DFT results

* silver osmium fluoride AgOs2F12 [P-1, triclinic]: r2SCAN+rVV10 field gradient Vzz (Ag) -10.0 ×10²¹ V/m², field gradient's asymmetry (Ag) 0.29